Computed values

ωB97M-V/SMD//B3LYP-D4 predicts that the aqueous oxidation of the Si-Si bond of Si(BH3⁻)(SiH3)(OH)-SiH3 (a cluster model of silicon with boron) by peracetic acid (3 further explicit waters, etchant at 1 mol/L, one-step oxidation) (remark: this method missed its lab check; the change with temperature is unreliable) has a Gibbs energy barrier at 80 °C (largest rise from the reactants or any minimum reached first) of 105.1 kJ/mol and a log10 of the Eyring rate per bond in s⁻¹ (80 °C, 1 mol/L of etchant) of -2.7.
ωB97M-V/SMD//B3LYP-D4 gives hydrolysis of the B-O bond in B(OH)₂-OSi(OH)₃ (a borosilicate glass cluster model) by water in aqueous solution (in neat water with 2 additional explicit waters, associative route) (remark: this method missed its lab check; the change with temperature is unreliable) a Gibbs energy barrier at 80 °C (largest rise from the reactants or any minimum reached first) of 83.3 kJ/mol, a log10 of the Eyring rate per bond in s⁻¹ (80 °C, in pure water) of 0.6, a Gibbs energy barrier at 160 °C (largest rise from the reactants or any minimum reached first) of 99.3 kJ/mol and a log10 of the Eyring rate per bond in s⁻¹ (160 °C, in pure water) of 1.0.
ωB97M-V/SMD//B3LYP-D4 predicts that Si-H bond breaking of Si(GeH₃)₃-H, modeling SiGe, through acid hydrolysis with H₃O⁺ in aqueous medium (extra explicit H2O: 3, etchant: 1 mol/L, pathway: direct, no adduct) (remark: this method missed its lab check; the change with temperature is unreliable; probably too high, as the hydronium must stay beside the bond) has a Gibbs energy barrier at 80 °C (largest rise from the reactants or any minimum reached first) of 151.4 kJ/mol, a log10 of the Eyring rate per bond in s⁻¹ (80 °C, 1 mol/L of etchant) of -9.5, a Gibbs energy barrier at 160 °C (largest rise from the reactants or any minimum reached first) of 166.2 kJ/mol and a log10 of the Eyring rate per bond in s⁻¹ (160 °C, 1 mol/L of etchant) of -7.1.
ωB97M-V/SMD//B3LYP-D4 gives the aqueous oxidation of the Si-Si bond of SiH(SiH3)2-SiH3 (a cluster model of silicon) by H2O2 (4 further explicit waters, etchant at 1 mol/L, multistep oxidation) (remark: this method missed its lab check; the change with temperature is unreliable) a Gibbs energy barrier at 80 °C (largest rise from the reactants or any minimum reached first) of 145.9 kJ/mol and a log10 of the Eyring rate per bond in s⁻¹ (80 °C, 1 mol/L of etchant) of -8.7.
ωB97M-V/SMD//B3LYP-D4 predicts that Si–C scission (cluster: Si(OH)₃-CH₃, model for: low-k OSG, etchant: aq. OH⁻) (4 additional explicit water molecules, 1 M etchant, associative mechanism) (remark: this method missed its lab check; the change with temperature is unreliable; B3LYP-D4 and ωB97M-V disagree, so the saddle may be misplaced) has a Gibbs energy barrier at 80 °C (largest rise from the reactants or any minimum reached first) of 134.5 kJ/mol and a log10 of the Eyring rate per bond in s⁻¹ (80 °C, 1 mol/L of etchant) of -7.0.
ωB97M-V/SMD//B3LYP-D4 gives the cleavage of the Ta–O bond by aqueous HF₂⁻ in the TaO(OH)₂-OTaO(OH)₂ cluster model of Ta₂O₅ (2 additional explicit waters, etchant concentration 1 mol/L, via initial coordination of the entering group to the metal) (remark: this method missed its lab check; the change with temperature is unreliable; the metal has fewer neighbors than in many solids, so may react far more easily than its film; the metal may hold too few waters; ωB97M-V's barriers on metals are below measured ones; forms with a further bridge, which can be much lower, were left out) a Gibbs energy barrier at 80 °C (largest rise from the reactants or any minimum reached first) of 70.5 kJ/mol and a log10 of the Eyring rate per bond in s⁻¹ (80 °C, 1 mol/L of etchant) of 2.4.
ωB97M-V/SMD//B3LYP-D4 predicts that the Si–C bond-breaking reaction between H2O and the organosilicate low-k model compound Si(OH)₃-CH₃ in the aqueous phase (6 further explicit H2O molecules, in water alone, dissociative path) (remark: this method missed its lab check; the change with temperature is unreliable) has a Gibbs energy barrier at 80 °C (largest rise from the reactants or any minimum reached first) of 208.3 kJ/mol, a log10 of the Eyring rate per bond in s⁻¹ (80 °C, in pure water) of -17.9, a Gibbs energy barrier at 160 °C (largest rise from the reactants or any minimum reached first) of 223.8 kJ/mol and a log10 of the Eyring rate per bond in s⁻¹ (160 °C, in pure water) of -14.0.
ωB97M-V/SMD//B3LYP-D4 gives the wet-etch step in which H₃PO₄ in water breaks the Mo-O bond of the MoO₃ cluster model MoO₂(OH)-OMoO₂OH (no added explicit water, 1 mol L⁻¹ etchant, pathway initiated by coordination of the incoming group at the metal) (remark: this method missed its lab check; the change with temperature is unreliable; the metal has fewer neighbors than in many solids, so may react far more easily than its film; the metal may hold too few waters; ωB97M-V's barriers on metals are below measured ones; forms with a further bridge, which can be much lower, were left out) a Gibbs energy barrier at 80 °C (largest rise from the reactants or any minimum reached first) of 39.4 kJ/mol, a log10 of the Eyring rate per bond in s⁻¹ (80 °C, 1 mol/L of etchant) of 7.0, a Gibbs energy barrier at 160 °C (largest rise from the reactants or any minimum reached first) of 54.9 kJ/mol and a log10 of the Eyring rate per bond in s⁻¹ (160 °C, 1 mol/L of etchant) of 6.3.
ωB97M-V/SMD//B3LYP-D4 gives the wet-etch step in which H₃PO₄ in water breaks the Ga-P bond of the GaP cluster model Ga(OH)₂(H₂O)-PH₂ (4 additional explicit waters, etchant concentration 1 mol/L, via initial coordination of the entering group to the metal) (remark: this method missed its lab check; the change with temperature is unreliable; the metal has fewer neighbors than in many solids, so may react far more easily than its film; the metal may hold too few waters; ωB97M-V's barriers on metals are below measured ones) a Gibbs energy barrier at 80 °C (largest rise from the reactants or any minimum reached first) of 66.6 kJ/mol, a log10 of the Eyring rate per bond in s⁻¹ (80 °C, 1 mol/L of etchant) of 3.0, a Gibbs energy barrier at 160 °C (largest rise from the reactants or any minimum reached first) of 67.2 kJ/mol and a log10 of the Eyring rate per bond in s⁻¹ (160 °C, 1 mol/L of etchant) of 4.8.
ωB97M-V/SMD//B3LYP-D4 predicts that the Si-N bond-breaking reaction in wet etching of silicon nitride by aqueous HF plus H₃O⁺ (cluster model Si(NH₂)(OH)₂-NHSiH₃) (1 M pre-complexed etchant, +3 explicit H2O, associative route) (remark: this method missed its lab check; the change with temperature is unreliable; probably overstates the barrier, as another protonated group would leave first; rough, as its top isn't a saddle; ωB97M-V's Si-N barriers are far below those from measured etch rates) has a Gibbs energy barrier at 80 °C (largest rise from the reactants or any minimum reached first) of 26.5 kJ/mol and a log10 of the Eyring rate per bond in s⁻¹ (80 °C, 1 mol/L of preassociated etchant) of 8.9.
ωB97M-V/SMD//B3LYP-D4 gives the aqueous cleavage of the Si-Ge bond of SiH3-GeH3 (a cluster model of SiGe) by water (helped by H3PO4) (3 further explicit waters, etchant at 1 mol/L, direct path with no adduct) (remark: this method missed its lab check; the change with temperature is unreliable; ωB97M-V's barriers for Ge and SiGe are far above those from measured etch rates) a Gibbs energy barrier at 80 °C (largest rise from the reactants or any minimum reached first) of 130.1 kJ/mol, a log10 of the Eyring rate per bond in s⁻¹ (80 °C, 1 mol/L of etchant) of -6.4, a Gibbs energy barrier at 160 °C (largest rise from the reactants or any minimum reached first) of 144.9 kJ/mol and a log10 of the Eyring rate per bond in s⁻¹ (160 °C, 1 mol/L of etchant) of -4.5.
ωB97M-V/SMD//B3LYP-D4 predicts that the aqueous cleavage of the Si-O bond of Si(OH)3-OH by OH⁻ (no further explicit waters, etchant at 1 mol/L, associative path) (remark: this method missed its lab check; the change with temperature is unreliable; with so few waters the barrier may be far off) has a Gibbs energy barrier at 80 °C (largest rise from the reactants or any minimum reached first) of 56.2 kJ/mol and a log10 of the Eyring rate per bond in s⁻¹ (80 °C, 1 mol/L of etchant) of 4.6.